Formula & Space group & Method & Remark & Result & measured \\
\hline
CaTi2C14S4 & P-1, #2 & DFT (r2SCAN) & - & E_f -0.6 eV/atom & - \\
Ba2Hg6ScCr3Os4O24 & R-3, #148 & r2SCAN+rVV10 & - & noncollinear (NCL) energy gain ΔE vs. the lowest collinear (CL) state 5.9 meV per magnetic atom; frozen-geometry noncollinear (NCL) energy gain 7.8 meV per magnetic atom; noncoplanar stabilization energy relative to the most stable coplanar or collinear spin configuration 2.3 meV per magnetic atom; energy gain of the lowest magnetic state found (collinear or noncollinear) over the trial's own order 5.9 meV per magnetic atom; ∠(Si, Sj) for the closest spins that are neither parallel nor antiparallel 152 degrees; net magnetization per magnetic atom after relaxation of the spin directions 0.53 Bohr magnetons & - \\
CuCoB2O5 & C2/c, #15 & r2SCAN+U & - & E_f -2.0 eV/atom & - \\
CuNiO2 & Cmme, #67 & r2SCAN+U & - & maximum on-site magnetic moment 1.68 Bohr magnetons; magnetization 0.00 T; min(E_non-FM) − EFM -86 meV per magnetic atom & - \\
CaCr2O4 & Pmma, #51 & hybrid DFT (HSE06) & - & calculated minimum direct band gap 4.81 eV; theoretical density 4.25 g/cm³; energy above the convex hull of competing phases 11 meV per atom & CaCr2O4 (β, Pnma): density 4.87 g/cm³ \\
Al2SiN3 & Pnnm, #58 & DFT (r2SCAN) & - & magnetic moment per atom 0.0 μ_B/atom & - \\
TiSnSi & Pm, #6 & DFT (r2SCAN) & - & cell volume per atom 22 Å³ per atom & - \\
Hf2VAu & Imm2, #44 & DFT (r2SCAN) & the magnetic order is undecided & maximum on-site magnetic moment 1.55 Bohr magnetons; magnetization 0.08 T; spin polarization ratio at the Fermi energy (absolute value) 3 % & - \\